Relaxed structures from a DFT study of an ordered alloy with Y on 1 of 4 Al sites in AlN (P63mc); wurtzite structure, neutral Al3YN4 cell of symmetry P3m1, Y fills whole (0001) planes, in shear on (10-10) along [-12-10]

They can include metastable forms, forms that only their symmetry keeps from distorting, and reference structures, such as a clean host or a free molecule. Many lattices were held, and may come from another functional.

The crystal with its guest (Al3YN4), relaxed in r2SCAN with the lattice free:
{"group": "R3m", "cell": {"a": 3.195, "c": 31.699}, "sites": [["Al", "3a", 0, 0, 0.2236], ["Al", "3a", 0, 0, 0.3796], ["Al", "3a", 0, 0, 0.6349], ["N", "3a", 0, 0, 0.2824], ["N", "3a", 0, 0, 0.4379], ["N", "3a", 0, 0, 0.5355], ["N", "3a", 0, 0, 0.6938], ["Y", "3a", 0, 0, 0.8054]]}

The crystal with its guest (Al3YN4), relaxed in r2SCAN with the lattice free:
{"group": "P3m1", "cell": {"a": 3.248, "c": 10.619}, "sites": [["Al", "1a", 0, 0, 0.2725], ["Al", "1a", 0, 0, 0.7288], ["Al", "1c", "2/3", "1/3", 0.5005], ["N", "1a", 0, 0, 0.4508], ["N", "1a", 0, 0, 0.9054], ["N", "1c", "2/3", "1/3", 0.2194], ["N", "1c", "2/3", "1/3", 0.6791], ["Y", "1c", "2/3", "1/3", 0.9976]]}

The crystal with its guest (Al3YN4), relaxed in r2SCAN with the lattice free:
{"group": "P3m1", "cell": {"a": 3.208, "c": 10.529}, "sites": [["Al", "1a", 0, 0, 0.2666], ["Al", "1a", 0, 0, 0.7365], ["Al", "1c", "2/3", "1/3", 0.5013], ["N", "1a", 0, 0, 0.4433], ["N", "1a", 0, 0, 0.9126], ["N", "1c", "2/3", "1/3", 0.201], ["N", "1c", "2/3", "1/3", 0.6782], ["Y", "1b", "1/3", "2/3", 0.0145]]}

The crystal with its guest (3 Al, 4 N and 1 Y atoms), relaxed in r2SCAN with its shear strain held at 1.4% and its other strains free:
8
Lattice="-1.5649 0.0004 2.7786 3.2075 0 0 -0.0077 10.5293 0" pbc="T T T"
N 1.617 2.117 0.695
Al 1.613 5.278 0.694
N 1.619 7.141 0.694
Al 0.023 2.808 1.621
N 0.015 4.668 1.621
Al 0.022 7.755 1.621
N 0.012 9.609 1.621
Y 1.621 0.153 2.548

The crystal with its guest (3 Al, 4 N and 1 Y atoms), relaxed in r2SCAN with its shear strain held at 3.5% and its other strains free:
8
Lattice="-1.5052 0.003 2.7818 3.2048 0 0 -0.0202 10.5273 0" pbc="T T T"
N 1.635 2.118 0.696
Al 1.626 5.277 0.695
N 1.641 7.14 0.69
Al 0.056 2.809 1.625
N 0.037 4.669 1.625
Al 0.054 7.755 1.62
N 0.028 9.609 1.622
Y 1.646 0.155 2.553

The crystal with its guest (3 Al, 4 N and 1 Y atoms), relaxed in r2SCAN with its shear strain held at 7% and its other strains free:
8
Lattice="-1.4034 0.0105 2.7918 3.1958 0 0 -0.0472 10.52 0" pbc="T T T"
N 1.66 2.12 0.701
Al 1.642 5.275 0.695
N 1.671 7.138 0.68
Al 0.109 2.812 1.636
N 0.071 4.671 1.638
Al 0.104 7.753 1.618
N 0.05 9.607 1.628
Y 1.685 0.157 2.572

The crystal with its guest (3 Al, 4 N and 1 Y atoms), relaxed in r2SCAN with its shear strain held at 10.5% and its other strains free:
8
Lattice="-1.2992 0.022 2.8071 3.1817 0 0 -0.0833 10.5071 0" pbc="T T T"
N 1.681 2.124 0.706
Al 1.651 5.272 0.694
N 1.695 7.133 0.664
Al 0.149 7.75 1.616
N 0.064 9.601 1.637
Al 0.157 2.816 1.652
N 0.1 4.674 1.657
Y 1.72 0.161 2.603

The crystal with its guest (3 Al, 4 N and 1 Y atoms), relaxed in r2SCAN with its shear strain held at 14% and its other strains free:
8
Lattice="-1.1923 0.0392 2.8265 3.1625 0 0 -0.1315 10.4886 0" pbc="T T T"
N 1.709 7.126 0.64
N 1.696 2.131 0.715
Al 1.652 5.266 0.693
Al 0.185 7.744 1.611
N 0.068 9.594 1.647
Al 0.201 2.823 1.674
N 0.124 4.68 1.682
Y 1.752 0.167 2.645

The crystal with its guest (3 Al, 4 N and 1 Y atoms), relaxed in r2SCAN with its shear strain held at 17.5% and its other strains free:
8
Lattice="-1.0837 0.0594 2.8471 3.1397 0 0 -0.1927 10.4632 0" pbc="T T T"
N 1.715 7.116 0.611
N 1.706 2.138 0.724
Al 1.647 5.257 0.69
Al 0.214 7.735 1.603
Al 0.237 2.83 1.698
N 0.142 4.686 1.709
N 0.062 9.581 1.658
Y 1.777 0.172 2.695

The crystal with its guest (3 Al, 4 N and 1 Y atoms), relaxed in r2SCAN with its shear strain held at 24.5% and its other strains free:
8
Lattice="-0.8618 0.104 2.8843 3.0848 0 0 -0.3355 10.3968 0" pbc="T T T"
N 1.713 7.088 0.545
N 1.71 2.161 0.739
Al 1.628 5.232 0.676
Al 0.256 7.7 1.588
Al 0.287 2.844 1.749
N 0.058 9.541 1.659
N 0.166 4.7 1.763
Y 1.815 0.179 2.819

The crystal with its guest (3 Al, 4 N and 1 Y atoms), relaxed in r2SCAN with its shear strain held at 21% and its other strains free:
8
Lattice="-0.9732 0.081 2.8676 3.1132 0 0 -0.2601 10.433 0" pbc="T T T"
N 1.717 7.104 0.58
N 1.71 2.149 0.73
Al 1.638 5.246 0.685
Al 0.239 7.721 1.597
Al 0.266 2.837 1.722
N 0.156 4.692 1.737
N 0.059 9.564 1.663
Y 1.798 0.177 2.755

The crystal with its guest (Al3YN4), relaxed in PBEsol with the lattice free:
{"group": "P3m1", "cell": {"a": 3.207, "c": 10.515}, "sites": [["Al", "1a", 0, 0, 0.2655], ["Al", "1a", 0, 0, 0.7372], ["Al", "1c", "2/3", "1/3", 0.501], ["N", "1a", 0, 0, 0.4429], ["N", "1a", 0, 0, 0.9142], ["N", "1c", "2/3", "1/3", 0.1991], ["N", "1c", "2/3", "1/3", 0.6787], ["Y", "1b", "1/3", "2/3", 0.0154]]}

The crystal with its guest (3 Al, 4 N and 1 Y atoms), relaxed in PBEsol with its shear strain held at 1.4% and its other strains free:
8
Lattice="-1.5642 0.0004 2.7775 3.2063 0 0 -0.0085 10.5151 0" pbc="T T T"
N 1.616 2.094 0.694
Al 1.613 5.268 0.694
N 1.619 7.137 0.694
Al 0.022 2.792 1.62
N 0.014 4.657 1.621
Al 0.021 7.752 1.62
N 0.011 9.613 1.62
Y 1.62 0.162 2.547

The crystal with its guest (3 Al, 4 N and 1 Y atoms), relaxed in PBEsol with its shear strain held at 3.5% and its other strains free:
8
Lattice="-1.5046 0.0032 2.7808 3.2035 0 0 -0.0218 10.5125 0" pbc="T T T"
N 1.635 2.095 0.696
Al 1.625 5.267 0.695
N 1.64 7.136 0.69
Al 0.055 2.793 1.624
N 0.035 4.658 1.625
Al 0.052 7.752 1.619
N 0.027 9.612 1.622
Y 1.646 0.164 2.552

The crystal with its guest (3 Al, 4 N and 1 Y atoms), relaxed in PBEsol with its shear strain held at 7% and its other strains free:
8
Lattice="-1.4026 0.0114 2.7911 3.194 0 0 -0.0499 10.5052 0" pbc="T T T"
N 1.661 2.099 0.701
Al 1.64 5.265 0.695
N 1.671 7.133 0.679
Al 0.107 2.796 1.636
N 0.067 4.661 1.639
Al 0.101 7.75 1.617
N 0.048 9.61 1.628
Y 1.684 0.167 2.571

The crystal with its guest (3 Al, 4 N and 1 Y atoms), relaxed in PBEsol with its shear strain held at 10.5% and its other strains free:
8
Lattice="-1.298 0.0239 2.8066 3.1792 0 0 -0.0895 10.4917 0" pbc="T T T"
N 1.682 2.104 0.707
Al 1.648 5.261 0.694
N 1.694 7.128 0.661
Al 0.144 7.746 1.614
N 0.057 9.604 1.637
Al 0.153 2.801 1.652
N 0.093 4.665 1.659
Y 1.718 0.171 2.602

The crystal with its guest (3 Al, 4 N and 1 Y atoms), relaxed in PBEsol with its shear strain held at 14% and its other strains free:
8
Lattice="-1.1908 0.0423 2.8262 3.1591 0 0 -0.1424 10.4719 0" pbc="T T T"
N 1.707 7.121 0.635
N 1.696 2.111 0.716
Al 1.648 5.255 0.693
Al 0.178 7.74 1.607
N 0.055 9.596 1.649
Al 0.194 2.808 1.675
N 0.113 4.672 1.685
Y 1.748 0.178 2.645

The crystal with its guest (3 Al, 4 N and 1 Y atoms), relaxed in PBEsol with its shear strain held at 17.5% and its other strains free:
8
Lattice="-1.0818 0.0648 2.8467 3.1355 0 0 -0.2082 10.4444 0" pbc="T T T"
N 1.712 7.111 0.604
N 1.705 2.121 0.725
Al 1.641 5.245 0.69
Al 0.205 7.729 1.599
Al 0.228 2.816 1.7
N 0.128 4.679 1.714
N 0.041 9.581 1.66
Y 1.772 0.185 2.695

The crystal with its guest (3 Al, 4 N and 1 Y atoms), relaxed in PBEsol with its shear strain held at 24.5% and its other strains free:
8
Lattice="-0.8597 0.1134 2.8829 3.0802 0 0 -0.3432 10.372 0" pbc="T T T"
N 1.717 7.079 0.535
N 1.716 2.147 0.744
Al 1.629 5.216 0.674
Al 0.249 7.69 1.582
N 0.037 9.537 1.662
Al 0.281 2.832 1.755
N 0.156 4.694 1.77
Y 1.809 0.195 2.81

The crystal with its guest (3 Al, 4 N and 1 Y atoms), relaxed in PBEsol with its shear strain held at 22.75% and its other strains free:
8
Lattice="-0.9156 0.1028 2.8757 3.0948 0 0 -0.3139 10.3906 0" pbc="T T T"
N 1.714 7.088 0.551
N 1.714 2.139 0.74
Al 1.63 5.225 0.679
Al 0.238 7.703 1.584
Al 0.27 2.829 1.741
N 0.025 9.549 1.669
N 0.149 4.691 1.757
Y 1.799 0.194 2.781

The crystal with its guest (3 Al, 4 N and 1 Y atoms), relaxed in PBEsol with its shear strain held at 21% and its other strains free:
8
Lattice="-0.9711 0.089 2.8668 3.1085 0 0 -0.2737 10.4117 0" pbc="T T T"
N 1.716 7.097 0.571
N 1.712 2.133 0.734
Al 1.635 5.233 0.684
Al 0.229 7.714 1.591
Al 0.258 2.824 1.727
N 0.143 4.687 1.743
N 0.037 9.563 1.666
Y 1.791 0.191 2.751

The crystal with its guest (Al3YN4), relaxed in RPBE with the lattice free:
{"group": "P3m1", "cell": {"a": 3.251, "c": 10.65}, "sites": [["Al", "1a", 0, 0, 0.2664], ["Al", "1a", 0, 0, 0.7367], ["Al", "1c", "2/3", "1/3", 0.5012], ["N", "1a", 0, 0, 0.4434], ["N", "1a", 0, 0, 0.9133], ["N", "1c", "2/3", "1/3", 0.2008], ["N", "1c", "2/3", "1/3", 0.6785], ["Y", "1b", "1/3", "2/3", 0.0137]]}

The crystal with its guest (3 Al, 4 N and 1 Y atoms), relaxed in RPBE with its shear strain held at 1.4% and its other strains free:
8
Lattice="-1.5858 0.0003 2.8157 3.2504 0 0 -0.0022 10.6502 0" pbc="T T T"
N 1.642 2.139 0.704
Al 1.638 5.338 0.704
N 1.644 7.226 0.703
Al 0.027 2.838 1.643
N 0.018 4.723 1.643
Al 0.025 7.847 1.642
N 0.016 9.727 1.643
Y 1.641 0.146 2.582

The crystal with its guest (3 Al, 4 N and 1 Y atoms), relaxed in RPBE with its shear strain held at 3.5% and its other strains free:
8
Lattice="-1.5254 0.0029 2.819 3.2479 0 0 -0.0072 10.6477 0" pbc="T T T"
N 1.664 2.14 0.706
Al 1.654 5.337 0.704
N 1.67 7.225 0.7
Al 0.065 2.839 1.646
N 0.045 4.723 1.647
Al 0.063 7.846 1.642
N 0.038 9.726 1.644
Y 1.664 0.147 2.587

The crystal with its guest (3 Al, 4 N and 1 Y atoms), relaxed in RPBE with its shear strain held at 7% and its other strains free:
8
Lattice="-1.4227 0.0105 2.8291 3.2395 0 0 -0.0217 10.6407 0" pbc="T T T"
N 1.698 2.143 0.71
Al 1.677 5.335 0.705
N 1.709 7.223 0.69
Al 0.121 7.845 1.64
N 0.069 9.724 1.649
Al 0.126 2.842 1.657
N 0.086 4.726 1.66
Y 1.7 0.15 2.605

The crystal with its guest (3 Al, 4 N and 1 Y atoms), relaxed in RPBE with its shear strain held at 10.5% and its other strains free:
8
Lattice="-1.3175 0.0219 2.8448 3.2261 0 0 -0.0486 10.6282 0" pbc="T T T"
N 1.725 2.147 0.716
Al 1.691 5.331 0.704
N 1.738 7.218 0.673
Al 0.173 7.841 1.638
Al 0.182 2.846 1.673
N 0.121 4.73 1.679
N 0.089 9.719 1.659
Y 1.734 0.153 2.637

The crystal with its guest (3 Al, 4 N and 1 Y atoms), relaxed in RPBE with its shear strain held at 14% and its other strains free:
8
Lattice="-1.2098 0.0377 2.8646 3.2079 0 0 -0.0893 10.609 0" pbc="T T T"
N 1.744 2.152 0.723
Al 1.697 5.325 0.703
N 1.758 7.211 0.65
Al 0.216 7.835 1.634
Al 0.23 2.852 1.694
N 0.149 4.734 1.704
N 0.099 9.71 1.67
Y 1.766 0.158 2.679

The crystal with its guest (3 Al, 4 N and 1 Y atoms), relaxed in RPBE with its shear strain held at 17.5% and its other strains free:
8
Lattice="-1.1003 0.0566 2.886 3.1859 0 0 -0.1447 10.5829 0" pbc="T T T"
N 1.768 7.2 0.623
N 1.756 2.159 0.73
Al 1.695 5.316 0.702
Al 0.249 7.825 1.628
Al 0.27 2.858 1.717
N 0.17 4.738 1.732
N 0.097 9.696 1.683
Y 1.794 0.162 2.73

The crystal with its guest (3 Al, 4 N and 1 Y atoms), relaxed in RPBE with its shear strain held at 24.5% and its other strains free:
8
Lattice="-0.8772 0.0972 2.9264 3.1338 0 0 -0.27 10.5122 0" pbc="T T T"
N 1.777 7.169 0.56
N 1.772 2.179 0.739
Al 1.685 5.288 0.688
Al 0.303 7.786 1.617
N 0.099 9.651 1.697
Al 0.331 2.868 1.762
N 0.206 4.747 1.786
Y 1.838 0.163 2.857

The crystal with its guest (3 Al, 4 N and 1 Y atoms), relaxed in RPBE with its shear strain held at 21% and its other strains free:
8
Lattice="-0.9892 0.0763 2.9075 3.1608 0 0 -0.2037 10.5513 0" pbc="T T T"
N 1.774 7.186 0.593
N 1.766 2.168 0.735
Al 1.69 5.304 0.696
Al 0.279 7.809 1.623
Al 0.305 2.863 1.739
N 0.099 9.677 1.692
N 0.19 4.743 1.76
Y 1.818 0.164 2.792
